Calculated properties

crystal, space group, system, functional, remark, result
Co atom dissolved interstitially in amorphous La₂O₃, -, mean over cells' lowest sites, DD-PBE0 on r2SCAN geometries, not checked against measurements; a learned potential made the glass; charge or spin leaves the guest in some cells, transition level above valence band (+3/+2) 1.37 eV
monolayer 1T-PtSe₂ (free-standing) containing NO_Se, -, -, r2SCAN+rVV10 + SOC, such values missed their lab check, transition level above valence band (+1/0) -0.26 eV; transition level below conduction band (+1/0) 1.65 eV; transition level relative to the vacuum level (+1/0) -6.01 eV
Sc adatom on a freestanding 2H-MoTe₂ monolayer, -, -, hybrid DFT (HSE06), such values missed their lab check, transition level above valence band (+2/+1) 0.24 eV; transition level below conduction band (+2/+1) 1.33 eV; transition level relative to the vacuum level (+2/+1) -4.97 eV
α-quartz SiO₂, No. 154, "vacancy–tin defect pair (VSi–SnSi), net spin 0 μB at charge 0 and 1 μB at charge -1", DD-r2SCAN, the same atoms are lower as another defect, transition level above valence band (0/-1) 4.37 eV; transition level below conduction band (0/-1) 6.21 eV
beta-Si₃N₄, No. 176, "titanium–carbon defect pair (TiSi–CSi), net spin 0 μB at charge -2 and 1 μB at charge -3, in a metastable form at charge -3", DFT (r2SCAN), the spin is unsure; this method missed its lab check, transition level above valence band (-2/-3) 4.56 eV; transition level below conduction band (-2/-3) 0.43 eV
AlN, -, "chromium-for-aluminum substitution (CrAl), net spin 3 μB at charge 0 and 4 μB at charge -1", DD-r2SCAN, -, transition level above valence band (0/-1) 4.05 eV; transition level below conduction band (0/-1) 2.60 eV
ordered Hf₀.₅Zr₀.₅O₂, No. 7, "sulfur-for-oxygen substitution (SO), on the O site with 2 Hf + 1 Zr neighbours at a mean 2.11 Å, net spin 0 μB at charge +2 and 1 μB at charge +1, in a metastable form at charge +1", DFT (r2SCAN), one charge is never the lowest (negative U); this method missed its lab check, transition level above valence band (+2/+1) 1.42 eV; transition level below conduction band (+2/+1) 3.05 eV
zircon-type ZrSiO₄, -, carbon-for-silicon substitution (CSi), DD-RSH-CAM, -, transition level above valence band (+1/0) 2.84 eV; transition level below conduction band (+1/0) 5.16 eV
GaN, -, "vacancy–indium defect pair (VGa–InGa), net spin 3 μB at charge 0 and 2 μB at charge -1", hybrid DFT (HSE06), the spin is unsure, transition level above valence band (0/-1) 1.36 eV; transition level below conduction band (0/-1) 1.85 eV
rhombohedral MoS₂, -, lead-for-molybdenum substitution (PbMo), r2SCAN+rVV10 with HSE06 band edges, "spin-orbit coupling matters here, and is left out", transition level above valence band (0/-1) 0.41 eV; transition level below conduction band (0/-1) 1.02 eV; transition level above valence band (-1/-2) 0.89 eV; transition level below conduction band (-1/-2) 0.53 eV
monoclinic ZrO₂, No. 14, "carbon-for-oxygen substitution (CO), on the O site with 3 Zr neighbours at a mean 2.09 Å, net spin 2 μB at charge +2 and 1 μB at charge +1, in a metastable form at charge +1", HISS, one charge is never the lowest (negative U); the spin is unsure; this method missed its lab check, transition level above valence band (+2/+1) 3.65 eV; transition level below conduction band (+2/+1) 2.49 eV
fluorite CaF₂, -, rhodium-for-calcium substitution (RhCa), r2SCAN with HSE06 band edges, less sure for a partly filled d or f shell; an unsure finite-size correction; the carriers may be the host's own; a charge may not be stable; the host's gap may be too narrow, transition level above valence band (+3/+2) 0.81 eV; transition level below conduction band (+3/+2) 8.63 eV
Rh atom dissolved interstitially in amorphous TiO₂, -, mean over cells' lowest sites, r2SCAN+rVV10 on r2SCAN geometries, not checked against measurements; a learned potential made the glass, transition level above valence band (+3/+1) 2.04 eV
anatase TiO2, I41/amd, Gd on Ti's site, DD-RSH-CAM, a charge may not be stable; this method missed its lab check; 4f levels left out, transition level above valence band (+2/+1) 1.46 eV; transition level below conduction band (+2/+1) 3.20 eV; transition level above valence band (+1/0) 1.62 eV; transition level below conduction band (+1/0) 3.04 eV
Zn₂SnO₄, No. 91, interstitial silver (Agᵢ), r2SCAN with HSE06 band edges, a lower state may be missing; less sure for a partly filled d or f shell; a charge may not be stable; an unsure finite-size correction; the carriers may be the host's own; the host's gap may be too narrow; the guest may have taken a host atom's site, transition level above valence band (+4/+3) 0.25 eV; transition level below conduction band (+4/+3) 3.02 eV
an extra Mo atom in amorphous Ge2As3Se5, -, mean over cells' lowest sites, DFT (r2SCAN), not checked against measurements; a learned potential made the glass; the guest binds to a flaw of the glass in some cells; charge or spin leaves the guest in some cells; inside a band, transition level above valence band (+4/+3) -0.67 eV